Calculated properties

MgPd9Cu2 (space group P4/mmm), Zn substituting for Cu, 1 in 8
functional: DFT-r2SCAN
DOS within ~0.4 eV of EF: 0.831 states/eV per atom

orthorhombic intermetallic Ti2Pt3Ni3 (space group Pmmm)
functional: AM05
DOS within ~0.4 eV of EF: 0.589 states/eV per atom

rhombohedral C3NTa6 (space group R3)
functional: rev-vdW-DF2
DOS within ~0.4 eV of EF: 0.392 states/eV per atom

monoclinic AsS2Sb2 (space group C2/m), ruthenium at the antimony position (3-fold site), 1 out of 12
functional: rVV10
remark: doubtful: the moment doesn't fit the electron count, so bands are partly filled on this k-mesh
DOS within ~0.4 eV of EF: 0.254 states/eV per atom
near-EF spin polarization: -12.77 %
total spin magnetic moment of the cell: 0.847 μB
largest local magnetic moment (spin contribution): 0.414 μB

Ba2Pt5Si (space group I4mm), Sn substituting for Si, 1 in 4
functional: DFT-r2SCAN
DOS within ~0.4 eV of EF: 0.344 states/eV per atom

NiBi2 (space group Pa-3), As substituting for Bi, 1 in 16
functional: r²SCAN+SOC
DOS within ~0.4 eV of EF: 0.517 states/eV per atom

WPd6Zn (space group P4/mmm), neutral Pd-on-W antisite, 32-atom cell
functional: WC
DOS within ~0.4 eV of EF: 0.689 states/eV per atom

SnSi3C2Ge2 (space group P3m1)
functional: GFN1-xTB (tight binding)
DOS within ~0.4 eV of EF: 0.143 states/eV per atom

rhombohedral Al4Zr2C5 (aluminum zirconium carbide) (space group R-3m), bismuth at the aluminum position (site 1 of 2), 1 out of 12
functional: DFT-r2SCAN
DOS within ~0.4 eV of EF: 0.076 states/eV per atom

MnCuFeGe3 (space group Imma)
functional: SOGGA
DOS within ~0.4 eV of EF: 0.681 states/eV per atom
near-EF spin polarization: -2.60 %
largest local magnetic moment (spin contribution): 1.926 μB

cubic ordered In0.875Al0.125 (space group Fm-3m)
functional: MS1
remark: doubtful
DOS within ~0.4 eV of EF: 0.553 states/eV per atom

rhombohedral intermetallic W5Mo2 (space group R-3m), neutral vacancy on the tungsten sublattice (next to 4 Mo and 4 W), 28-atom simulation cell
functional: DFT-HSE06
DOS within ~0.4 eV of EF: 0.396 states/eV per atom

orthorhombic intermetallic ScIrGa (space group Pnma), germanium at the gallium position, 1 out of 8
functional: DFT-r2SCAN
DOS within ~0.4 eV of EF: 0.487 states/eV per atom

monoclinic Hf2Ti6C5 (hafnium titanium carbide) (space group Cm), neutral vacancy on the hafnium sublattice (3-fold site), 26-atom simulation cell
functional: DFT-HSE06
DOS within ~0.4 eV of EF: 0.392 states/eV per atom

tetragonal intermetallic Sc4Ru3Pd (space group P4/mmm), platinum at the palladium position, 1 out of 4
functional: DFT-HSE06
DOS within ~0.4 eV of EF: 0.393 states/eV per atom

B1 indium(III) phosphide
functional: DFT-HSE06
DOS within ~0.4 eV of EF: 0.408 states/eV per atom